Simulation summary

(2×2)-O/Ru(0001) (0.25 ML, hcp hollow), surface O atom (bonded to 2 Ru, and to Mo of the adsorbate; 0.5 Å above the adsorbate-free surface's top heavy atom) beside intact adsorbed Mo(C6H6)2, coverage 0.99 per nm² by r2SCAN+rVV10 (remark: partly dissociated, with a bond stretched by over 18%; at best metastable, as a reacted form is lower; a bond of the surface opens) → d$_{min}$(O–Ru) 2.08 Å, longest O–Ru bond 2.12 Å, substrate–adsorbate bond distance d(O–Mo) 1.96 Å